[HSE06] InGaBAlP4 [Pm, No. 6], -2.4% uniaxial strain along [001]: maximum distance from P to its first-shell neighbors = 2.490 Å, mean ε_trans = 0.649 %